* amorphous InGaO_x (In/Ga = 2/1), O atom (of those within 4 Å) whose 1s level changes most at an O vacancy holding two H (charge 0): HSE06 on r2SCAN geometries (remark: such values missed their lab check; a learned potential made the glass; some sites aren't minima in HSE06; some sites include a lasting rearrangement of the glass) size of the quadrupole coupling C_Q of ¹⁷O (mean over 8 sites) 3.70 MHz, size of the quadrupole coupling C_Q of ¹⁷O (lowest of 8 sites) 1.67 MHz, size of the quadrupole coupling C_Q of ¹⁷O (highest of 8 sites) 5.74 MHz, scatter (1σ) of the size of the quadrupole coupling C_Q of ¹⁷O (over 8 sites) 1.52 MHz